Relaxed structures from a DFT study of Cu substituting for Si at the (111) twin boundary in MnP-type NiSi

They can include metastable forms and reference structures, such as a clean host or a free molecule. Learned potentials proposed many of the starting structures, and made any amorphous part.

A bicrystal and its third vector (CuNi120Si119), relaxed in r2SCAN:
240
Lattice="10.3848 6.2326 0.0123 -7.9396 6.2326 -0.0051 0.0241 0.01 25.3762" pbc="T T T"
Ni 0.095 1.311 0.002
Ni -0.8 5.014 -0.001
Ni 5.309 5.011 0.007
Ni -1.735 7.545 0.002
Si -4.034 7.246 1.129
Si 2.077 7.243 1.135
Si 8.182 7.245 1.132
Ni 2.173 2.555 1.305
Si -0.041 3.247 1.298
Si -2.486 4.265 1.32
Si 3.625 4.259 1.337
Ni 0.346 8.784 1.298
Ni 6.452 8.786 1.297
Si -1.87 9.476 1.303
Si 4.238 9.477 1.301
Si 1.791 10.494 1.333
Ni -4.707 5.043 1.529
Ni 1.403 5.042 1.544
Ni 7.509 5.041 1.545
Si -6.443 6.582 1.649
Si -0.335 6.58 1.652
Si 5.772 6.582 1.651
Ni -2.556 6.25 2.477
Ni 3.553 6.244 2.482
Ni 9.66 6.247 2.478
Ni -1.704 2.529 2.743
Ni -3.53 8.758 2.756
Ni 2.576 8.76 2.759
Si 2.139 2.179 3.51
Si 0.302 8.408 3.501
Si 6.409 8.408 3.5
Ni 0.427 3.695 3.664
Ni -1.41 9.926 3.674
Ni 4.702 9.931 3.667
Si -4.294 5.486 3.791
Si 1.816 5.482 3.806
Si 7.922 5.478 3.804
Si -1.825 4.503 3.87
Si 4.28 4.496 3.894
Si 2.451 10.734 3.884
Ni -6.524 6.246 3.998
Ni -0.414 6.244 4.002
Ni 5.692 6.24 4
Si -0.309 1.536 4.235
Si -2.137 7.766 4.25
Si 3.97 7.767 4.242
Ni -4.391 7.483 4.991
Ni 1.713 7.482 4.992
Ni 7.821 7.478 4.987
Ni -3.543 3.742 5.224
Ni 0.734 9.969 5.24
Ni 2.564 3.742 5.255
Si 0.306 3.43 5.952
Si -1.524 9.657 5.963
Si 4.588 9.659 5.951
Ni -1.396 4.968 6.161
Ni 4.71 4.959 6.182
Ni 2.887 11.193 6.165
Si -6.116 6.741 6.316
Si 0 6.729 6.326
Si 6.106 6.719 6.314
Si -3.65 5.735 6.374
Si 2.454 5.738 6.389
Si 8.562 5.724 6.384
Ni -0.43 1.251 6.501
Ni -2.256 7.496 6.533
Ni 3.858 7.496 6.527
Si -2.131 2.797 6.732
Si 3.963 2.788 6.774
Si 2.144 9.023 6.75
Ni 1.699 2.498 7.49
Ni -0.115 8.709 7.477
Ni 5.997 8.71 7.46
Ni -5.368 4.983 7.695
Ni 0.737 4.993 7.709
Ni 6.85 4.975 7.717
Si -1.524 4.704 8.435
Si 4.6 4.692 8.465
Si 2.767 10.921 8.453
Ni -3.258 6.217 8.684
Ni 2.88 6.215 8.687
Ni 8.967 6.195 8.689
Si -0.003 1.66 8.793
Si -1.834 7.945 8.821
Si 4.283 7.95 8.815
Si -5.472 6.979 8.912
Si 6.739 6.968 8.92
Ni -2.266 2.525 9.005
Si 0.655 6.952 8.982
Ni 2.036 8.753 9.029
Ni 3.845 2.55 9.068
Si -3.957 4.047 9.176
Si 2.135 4.086 9.237
Si 0.334 10.273 9.199
Ni -0.088 3.622 9.779
Ni 6.022 3.7 9.929
Ni 4.167 9.931 9.927
Ni -7.204 6.201 10.229
Ni -1.128 6.227 10.203
Ni 4.988 6.213 10.248
Si -3.281 5.861 11.046
Si 8.902 5.896 11.045
Si 2.713 5.848 11.077
Ni -5.012 7.382 11.159
Ni 1.086 7.475 11.224
Ni 7.195 7.45 11.169
Si 0.712 2.018 11.328
Si -1.685 3.072 11.346
Si 4.427 2.954 11.396
Ni 2.296 3.588 11.393
Ni -3.949 3.662 11.372
Si -1.118 8.183 11.356
Si 4.966 8.21 11.351
Si 2.513 9.235 11.389
Ni 0.291 9.935 11.405
Si -5.682 5.2 11.535
Cu 0.413 5.072 11.563
Si 6.504 5.239 11.553
Ni -0.985 1.247 12.646
Ni -1.879 4.938 12.717
Ni 4.231 4.927 12.68
Ni -2.812 7.451 12.694
Ni 3.287 7.459 12.68
Ni 2.394 11.173 12.672
Si 0.391 5.255 13.745
Si -5.703 5.236 13.801
Si 6.526 5.233 13.819
Ni 2.124 3.717 13.949
Si 0.695 1.995 13.989
Si -1.747 2.991 13.958
Si 4.349 3.003 13.982
Ni -3.966 3.694 13.961
Si -1.128 8.222 14.014
Si 4.973 8.218 14.007
Si 2.535 9.237 13.974
Ni 0.321 9.931 13.982
Ni -5.029 7.442 14.208
Ni 1.088 7.442 14.198
Ni 7.192 7.437 14.212
Si -3.295 5.894 14.329
Si 2.816 5.9 14.331
Si 8.936 5.909 14.324
Ni -7.173 6.243 15.143
Ni -1.059 6.228 15.144
Ni 5.042 6.233 15.159
Ni -0.082 3.732 15.432
Ni 6.02 3.72 15.442
Ni 4.191 9.954 15.437
Si -3.925 4.071 16.167
Si 2.18 4.077 16.158
Si 0.355 10.311 16.18
Ni -2.214 2.551 16.327
Ni 3.893 2.553 16.341
Ni 2.061 8.788 16.336
Si -5.438 7.003 16.471
Si 0.676 6.994 16.461
Si 6.781 7 16.474
Si 0.035 1.756 16.557
Si -1.795 7.976 16.559
Si 4.313 7.981 16.564
Ni -3.21 6.239 16.667
Ni 2.908 6.238 16.68
Ni 9.013 6.244 16.676
Si -1.481 4.717 16.899
Si 4.626 4.711 16.92
Si 2.796 10.951 16.92
Ni -5.335 5.003 17.655
Ni 0.777 5.004 17.66
Ni 6.88 5.002 17.669
Ni 1.751 2.515 17.905
Ni -0.076 8.738 17.909
Ni 6.033 8.738 17.915
Si -2.092 2.816 18.612
Si 4.011 2.812 18.628
Si 2.184 9.049 18.622
Ni -0.387 1.284 18.833
Ni -2.219 7.515 18.837
Ni 3.891 7.516 18.846
Si -3.614 5.752 18.978
Si 2.495 5.753 18.989
Si 8.606 5.752 18.989
Si 0.036 6.748 19.059
Si 6.144 6.747 19.066
Si -6.073 6.757 19.059
Ni -1.358 4.986 19.202
Ni 4.749 4.984 19.212
Ni 2.923 11.217 19.209
Si 0.349 3.454 19.423
Si -1.483 9.684 19.422
Si 4.626 9.683 19.426
Ni -3.499 3.759 20.125
Ni 2.607 3.761 20.135
Ni 0.777 9.993 20.134
Ni -4.349 7.499 20.385
Ni 1.756 7.501 20.383
Ni 7.865 7.499 20.386
Si -0.263 1.555 21.131
Si -2.095 7.787 21.13
Si 4.012 7.785 21.133
Ni -6.48 6.263 21.372
Ni -0.372 6.263 21.374
Ni 5.736 6.26 21.378
Si -1.781 4.52 21.476
Si 4.324 4.517 21.491
Si 2.493 10.753 21.491
Si -4.25 5.5 21.564
Si 1.858 5.503 21.576
Si 7.967 5.5 21.579
Ni 0.469 3.715 21.71
Ni -1.365 9.947 21.708
Ni 4.744 9.947 21.71
Si 2.18 2.197 21.877
Si 0.347 8.429 21.874
Si 6.454 8.427 21.876
Ni -1.657 2.548 22.605
Ni -3.487 8.778 22.616
Ni 2.619 8.78 22.619
Ni -2.512 6.266 22.888
Ni 3.597 6.265 22.897
Ni 9.704 6.267 22.893
Si -6.399 6.6 23.72
Si -0.29 6.601 23.724
Si 5.818 6.601 23.727
Ni -4.661 5.061 23.824
Ni 1.448 5.061 23.836
Ni 7.555 5.061 23.84
Si -2.439 4.283 24.032
Si 3.67 4.28 24.046
Si 1.837 10.516 24.045
Ni 2.22 2.572 24.082
Si 0.005 3.265 24.077
Ni 0.391 8.805 24.078
Ni 6.498 8.805 24.078
Si -1.825 9.496 24.078
Si 4.282 9.496 24.077
Si -3.987 7.262 24.24
Si 2.121 7.264 24.244
Si 8.229 7.265 24.242
Ni 4.392 7.553 25.377
Ni 3.502 11.255 25.378
